First-principles data

crystal & space group & case & functional & remark & result \\
\hline
Ag2ClBr(010) surface & Fmm2 & slab thickness = 17.7 Å & LAK & doubtful: it includes the strain energy of another functional's geometry & surface energy 0.14 J/m^2 \\
rubidium pentafluoroantimonate(III) & Cmcm & (001) face, slab thickness = 13.6 Å & r2SCAN+D4 & - & CBM depth below vacuum 1.40 eV \\
half-Heusler ErNiSb(110) surface & F-43m & slab thickness = 6.6 Å & PBEsol & - & net magnetization 0.95 μB/atom \\
HfZrC2 & P-3m1 & v_C⁰ defect (next to 6 Zr), supercell of 36 atoms & r2SCAN+SOC & - & near-Fermi-level density of states (DOS, window half-width ≈ 0.4 eV) 0.141 states/eV per atom \\
Rh3NiAl4 & P4/mmm & - & HSE06 & - & near-Fermi-level density of states (DOS, window half-width ≈ 0.4 eV) 0.237 states/eV per atom \\
IrRh4Al5 & P4/mmm & v_Al⁰ defect (site 3 of 3), 40 atoms per supercell, pure elements as reference & MACE-MPA-0 (machine-learned potential) & - & E_form 2.76 eV \\
CaCuBi(010) surface & Pnma & slab thickness = 6.9 Å & r2SCAN & doubtful & surface energy 0.78 J/m^2 \\
ZnB2C8N8 & P-3m1 & sheet, 1 layer & rev-vdW-DF2 & - & cleavage energy 0.39 J/m^2 \\
PtCu4Ga & P-3m1 & (11-20) surface, 6.2 Å film & optB88-vdW & doubtful: it includes the strain energy of another functional's geometry & surface energy 1.51 J/m^2 \\
Cr2GaSe4 & Fd-3m & - & PBEsol & - & cell parameter a 10.53 Å \\
Ti3MoPt(001) surface & Cmcm & slab thickness = 6.6 Å & EAM (force field) & - & surface energy 1.65 J/m^2 \\
Ti5Ni4P4 & P-1 & v_Ti⁰ defect (11-fold site), supercell of 26 atoms & HSE06 & - & near-Fermi-level density of states (DOS, window half-width ≈ 0.4 eV) 0.475 states/eV per atom \\
Y4Ge2N & I4/mmm & - & TM & - & near-Fermi-level density of states (DOS, window half-width ≈ 0.2 eV) 0.738 states/eV per atom \\
InGa4P4Sb & Imm2 & - & PET-OMat-S+D3(BJ) (machine-learned potential) & - & Hill shear modulus 38.68 GPa; modulus of elasticity (Hill average) 97.63 GPa; ν_VRH 0.262; empirically estimated Vickers hardness 5.841 GPa; polycrystalline P-wave velocity 5.050 km s⁻¹; transverse sound velocity v_t of the polycrystalline aggregate 2.868 km s⁻¹ \\
CoNi4Cu5 & C2/m & - & HISS & - & near-Fermi-level density of states (DOS, window half-width ≈ 0.2 eV) 0.246 states/eV per atom; spin polarization ratio near the Fermi energy -10.56 %; maximum site-projected spin moment 1.972 μB \\
Cd2OS(110) surface & I-42d & slab thickness = 7.7 Å & PBEsol & - & IP 5.92 eV \\
zinc-blende GaSb & F-43m & Ag substituting for Ga, 12.5% Ag & LDA & - & net spin magnetic moment per cell 0.000 μB; maximum site-projected spin moment 0.000 μB \\
Zr2Ge & - & (100)-oriented slab, thickness ≈ 8 Å, Si substituted for the outermost Ge & PBEsol & - & near-Fermi-level density of states (DOS, window half-width ≈ 0.2 eV) 1.198 states/eV per atom \\
Sc5CoNi4 & P4/mmm & - & MACE-MPA-0 (machine-learned potential) & - & bulk modulus K 111 GPa \\
InGaAl4As6 & P3m1 & v_Al⁰ defect (site 4 of 4), 48 atoms per supercell, pure elements as reference & LDA & doubtful & E_form 3.59 eV \\
Al3N2P & Cm & neutral N vacancy (site 4 of 4), 36-atom cell & LDA & doubtful: the moment doesn't fit the electron count, so bands are partly filled on this k-mesh & net spin magnetic moment per cell 0.850 μB; maximum site-projected spin moment 0.065 μB \\
CsRbInBiI6 & F-43m & - & evGW@r2SCAN & - & theoretical band gap 1.22 eV \\
TiPd4Al3 & R-3m & Sn_Al defect (site 1 of 2), 1 in every 12 substituted & AM05 & doubtful: it includes the strain energy of another functional's geometry & substitution energy E_sub 1.19 eV \\
Ti3Al2 & R-3m & - & PBEsol+DMFT & - & largest local d moment surviving at long times in the paramagnet 0.346 μB; max. d-shell μ_inst 1.683 μB \\
IrRh3 & Pmmm & (110) surface, 8.8 Å film & r2SCAN+SOC & - & workfunction 5.25 eV \\
Ra2IBr7 & P1 & - & PBEsol & doubtful: the cell and its end members may not have kept one structure & excess enthalpy over a mechanical mixture of P-1 RaI4 and P-1 RaBr4 -26.57 meV atom⁻¹ \\
ScNi5Al4 & P4/mmm & Ag_Ni defect (14-fold site), 1 in every 20 substituted & rev-vdW-DF2 & - & near-Fermi-level density of states (DOS, window half-width ≈ 0.4 eV) 0.490 states/eV per atom \\
In2BNP2 & P3m1 & Si_B defect, 1 in every 4 substituted & PBEsol & - & near-Fermi-level density of states (DOS, window half-width ≈ 0.4 eV) 0.173 states/eV per atom \\
Sr2ZnPBi & P21/m & (010) surface, 8.9 Å film & PBEsol+D3(BJ) & - & CBM depth below vacuum 3.26 eV \\
Hf4Mn2FeCo5 & C2/m & - & PBEsol & - & theoretical band gap 0.00 eV \\
YCu4Al2(101) surface & I4/mmm & slab thickness = 7.9 Å & HSE06 & - & theoretical band gap 0.00 eV \\
Ti3NbC2N2 & R3m & - & r2SCAN+D3(BJ)-ATM+SOC & - & near-Fermi-level density of states (DOS, window half-width ≈ 0.4 eV) 0.362 states/eV per atom \\